Q: What does HSE06 on r2SCAN geometries give for an O atom (bonded to 2 Ga and 2 Zn at 1.88 to 2.23 Å) in amorphous oxide with a metal composition of In:Ga:Zn = 1:2:1 (defect-free, quenched sample 6) (remark: such values missed their lab check; a learned potential made the glass)?
A: The quadrupole coupling C_Q of ¹⁷O is 4.03 MHz.

Task: estimate the ωB97X-D3(BJ) result for the gas-phase formation of WOF2I2 and HF from WOF3I and HI by protonolysis.
Answer: W-F distance (reacting bond in the first reactant) 1.85 Å, W-F Mayer bond order (reacting bond in the first reactant) 1.02, Hirshfeld charge on the W in the first reactant 0.86 e, H-I distance (reacting bond in the second reactant) 1.61 Å and H-I Mayer bond order (reacting bond in the second reactant) 0.99

Q: What does HISS give for interstitially incorporated H close to where an amorphous SiO2 film meets a single layer of MoS2 (7.7 Å into the amorphous SiO2 from interface 2, bonded to 1 O at charge +1, bonded to 1 Si at charge -1) (remark: one site in one model; the same calculation in HSE06 missed its lab check)?
A: The effective correlation energy U (charge 0) is -1.26 eV.

Q: What does HSE give for Ca on Y's site next to F on O's site in cubic Y2O3 (space group Ia-3) (charge -1, spin 1/2, on the Y site with 6 O at a mean 2.28 Å, about C1 symmetry, nucleus: O with 4 Y at 2.21 to 2.30 Å, 4.55 Å from the atom with the most spin)?
A: The principal ¹⁷O hyperfine value (smallest in size) is -12.1 MHz, the principal ¹⁷O hyperfine value (middle in size) is -12.4 MHz, the principal ¹⁷O hyperfine value (largest in size) is -22.8 MHz and the core-polarization part of the isotropic ¹⁷O hyperfine coupling is 2.24 MHz.

Q: What does PBE0-D3(BJ)/SMD//B3LYP-D4 with no outer waters give for the aqueous conversion of [Hf(C6H5O7)(H2O)5]⁺ (square antiprismatic, singlet, ligand bound by 1 alcohol O and 2 carboxyl O, protonated at carboxyl O) to [Hf(C6H5O7)(H2O)4]⁺ (capped trigonal prismatic, singlet, ligand bound by 1 alcohol O and 2 carboxyl O, protonated at carboxyl O) (balanced by liquid water; ligand, in any protonation state: citrate) (remark: not checked against measurements)?
A: The standard Gibbs energy change at 25 °C is -2.0 kJ/mol.

Q: What does r²SCAN give for the V_Al-Hf_Al associate in theta-Al2O3 (in its lowest form at each charge) (remark: not checked against measurements)?
A: The relaxation volume (charge -2, Fermi level at the valence band top) is 4.5 Å³, the relaxation volume (charge -2, Fermi level at the conduction band bottom) is -9.8 Å³, the slope of the formation energy with tensile biaxial strain in the (001) plane (charge -2, Fermi level at the valence band top) is 128 meV/% and the slope of the formation energy with tensile strain under uniaxial stress along [100] (charge -2, Fermi level at the valence band top) is -131 meV/%.

Q: What does r2SCAN with HSE06 band edges give for Zn on Nb's site in B-Nb2O5 (space group C2/c) (with chemical potentials relative to the elements of 0 eV for Zn and 0 eV for Nb) (remark: not checked against measurements)?
A: The formation energy with Fermi level at valence band top (charge +3) is 6.28 eV, the formation energy with Fermi level at valence band top (charge +2) is 6.99 eV, the formation energy with Fermi level at valence band top (charge +1) is 7.96 eV, the formation energy with Fermi level at valence band top (charge 0) is 9.51 eV, the formation energy with Fermi level at valence band top (charge -1) is 11.45 eV and the formation energy with Fermi level at valence band top (charge -2) is 12.69 eV.

Task: estimate the ωB97M-V with measured sublimation enthalpies result for the reaction Ir(C2H4)2Cp(g) + 9/8 NH3(g) → Ir(s) + 7/8 CpH(g) + 7/4 C2H4(g) + 9/8 HCN(g) + 3/2 H2(g) (remark: this method missed its lab check).
Answer: reaction enthalpy at 298 K 1.98 eV

Q: What does GGA-PBEsol give for antipolar orthorhombic (Pbca) Hf0.25Zr0.75O2 with Ga on 6.25% of the cation sites and compensating vacancies on 1.56% of the O sites (stress-free, one quasi-random Zr23Hf7Ga2O63 cell) (remark: not checked against measurements)?
A: The shortest edge of the pseudocubic cell is 5.007 Å, the middle edge of the pseudocubic cell is 5.066 Å and the longest edge of the pseudocubic cell is 5.221 Å.

Task: estimate the ωB97M-V//ωB97X-D3(BJ) result for gaseous CoCp(PF3) (name: (cyclopentadienyl)(trifluorophosphine)cobalt) (remark: not checked against measurements; spin-contaminated).
Answer: vertical electron affinity 0.45 eV

Q: What does HSE06 on r2SCAN geometries give for an O atom (bonded to 3 In and 1 Zn at 2.00 to 2.37 Å) in amorphous oxide with a metal composition of In:Ga:Zn = 5:1:3 (defect-free, quenched sample 5) (remark: such values missed their lab check; a learned potential made the glass)?
A: The quadrupole coupling C_Q of ¹⁷O is 1.28 MHz.

Task: estimate the PBE0-D3(BJ)/SMD//B3LYP-D4 result for the reaction of H3PO4 with WO2(OH)–OWO2OH (model compound for WO3) that cleaves the W–O linkage in aqueous solution (1 further explicit water, etchant at 1 mol/L, a path on which the metal first binds the new group) (remark: this method missed its lab check; the metal has fewer neighbors than in many solids, so may react far more easily than its film; the metal may hold too few waters; ωB97M-V's barriers on metals are below measured ones; forms with a further bridge, which can be much lower, were left out).
Answer: Gibbs energy barrier at 25 °C (largest rise from the reactants or any minimum reached first) 35.5 kJ/mol and log10 of the Eyring rate per bond in s⁻¹ (25 °C, 1 mol/L of etchant) 6.6